Simulation summary

| crystal | symmetry | method | remark | ω<sub>max</sub>(Γ) [cm⁻¹] |
|---|---|---|---|---|
| LiCaPb | P-6m2 | DFT-r2SCAN | without LO-TO splitting | 337 |